Simulation summary

We ran r²SCAN on a neutral Ni vacancy in HfPtNi4 (F-43m) (24-atom cell) and found that its mean outward shift of the defect site's first shell of neighbours is -0.047 Å and its largest shift of a host atom is 0.051 Å.